Computed values

[MACE-MPA-0 (machine-learned potential)] FeIr6Pd (space group P4/mmm): bulk modulus K = 320 GPa